First-principles data

harmonic transition-state theory on r2SCAN+rVV10//rev-vdW-DF2 predicts that the reaction CHC* → CH* + C* on Si-terminated MnP-type RhSi(011) (axes b < a < c) (remark: the same calculation in rev-vdW-DF2 missed its lab check on barriers) has a log10 of the forward rate constant in s⁻¹ (200 °C) of -17.6, a log10 of the forward rate constant in s⁻¹ (300 °C) of -12.2, a log10 of the forward rate constant in s⁻¹ (400 °C) of -8.4 and a log10 of the backward rate constant in s⁻¹ (300 °C, per site at unit coverages) of 1.0.